Simulation summary

Br⁻ + Sr channel in DEA to gaseous SrBr
functional: B2GP-PLYP-D3(BJ)//ωB97X-D3(BJ)
remark: not checked against measurements
thermochemical threshold at 0 K: 0.50 eV

gas-phase dissociative electron attachment e⁻ + IMe → C5H7N2 (SMILES [CH2]n1[c-][n+](C)cc1) + H⁻, parent molecule: 1,3-dimethylimidazol-2-ylidene
functional: PBE0-D3(BJ)//ωB97X-D3(BJ)
remark: not checked against measurements
thermochemical threshold at 0 K: 3.31 eV

the gas-phase dissociative ionization e⁻ + TaHCl2 → TaHCl + Cl⁺ + 2 e⁻
functional: PBE0-D3(BJ)//ωB97X-D3(BJ)
remark: not checked against measurements; a ground state's spin is unsure
thermochemical threshold at 0 K: 18.21 eV

process SnBr$_3$I(g) + e⁻ → SnBr$_3$(g) + I⁺(g) + 2e⁻
functional: PBE0-D3(BJ)//ωB97X-D3(BJ)
remark: not checked against measurements
thermochemical threshold at 0 K: 12.69 eV